| Crystal | Symmetry | Functional | avg. Fermi velocity v_F [10⁵ m/s] | Maximum atom-resolved spin moment [μB] |
|---|---|---|---|---|
| Pd₃V | Pm3̄m | r2SCAN | 2.679 | 1.607 |